First-principles data

According to LAK on r²SCAN geometries, an O atom (bonded to 2 Ga and 1 Zn; 2.97 Å from the defect) at an O vacancy holding one H (charge -1; as H on metal; the missing O was bonded to 2 Ga and 1 Zn; nearest metals Ga at 1.8 Å, Zn at 1.9 Å, Ga at 2.7 Å, Ga at 3.1 Å and Ga at 3.4 Å) in amorphous InGaZnO_x (In/Ga/Zn molar ratio 1/1/4) (remark: such values missed their lab check; a learned potential made the glass; it may ionize in a larger cell; metals trap two of the electrons, and in HSE06 such forms are almost never as stable as charge +1) has a nuclear quadrupole coupling constant C_Q of ¹⁷O of 4.63 MHz.
According to r²SCAN-D4/SMD//B3LYP-D4, the aq. reaction producing SbH2Br + GaBrCl2(H2O) from Br2 + GaCl2(SbH2)(H2O) (undissociated molecules at 1 mol/L in pure water, no explicit solvent) (remark: checked against only a few measurements) has a Gibbs free energy of reaction at 25 °C of -243.0 kJ mol⁻¹.
At the LAK on r²SCAN geometries level, a Zn atom (bonded to 4 O at 1.90 to 2.01 Å) in amorphous InGaZnO_x (In/Ga/Zn molar ratio 5/1/3) (defect-free, quenched sample 2) (remark: such values missed their lab check; a learned potential made the glass) shows a C_Q (e²qQ/h) of ⁶⁷Zn of 17.1 MHz.
According to r²SCAN, the N_{O}-C_{O} complex in monoclinic ZrO2 (charge +1, on the O site with 3 Zr at 2.05 to 2.16 Å, atom: C with 1 N at 1.28 Å and 4 Zr at 2.34 to 2.84 Å, part of the defect) has a ground-state q_Bader(C) of -0.09 e.
At the B2GP-PLYP-D3(BJ)//ωB97X-D3(BJ) level, gaseous Ta(NtBu)H (name: (tert-butylimido)hydridotantalum) (remark: not checked against measurements; a ground state's spin is unsure; lacks the spin-orbit correction) shows an IP_vert of 6.48 eV and an adiabatic ionization energy of 6.38 eV.
At the RPBE on rescaled rev-vdW-DF2 geometries level, substitutional As at the Ru site 1.3 Å below the Al-terminated RuAl(100) surface (remark: the same calculation in rev-vdW-DF2 missed its lab check on pure metals; metastable, as the impurity lies over 1 eV lower away from the site) shows a reaction energy of As-for-Ru substitution by AsH3 gas, with 3/2 H2(g) and solid Ru as by-products of 1.66 eV and a segregation energy E_seg with respect to the same type of site at a depth of 4.3 Å (negative if this site is favoured) of 0.79 eV.
At the r²SCAN with HSE06 band edges level, a Na_{Ga} center in monoclinic Ga2O3 (on the 4i site with 6 O neighbours at a mean 1.99 Å) (remark: a further charge may be stable) shows a most positive thermodynamically stable charge state of 0.00 e and a lowest stable charge state q of -2 e.
At the CCSD(T)//ωB97X-D3(BJ) level, the gas-phase dissociative electron attachment e⁻ + TiCl3Br → TiCl3 + Br⁻ (remark: not checked against measurements; some of this molecule's thresholds have a large triples correction) shows a thermodynamic threshold (T = 0 K) of 0.03 eV.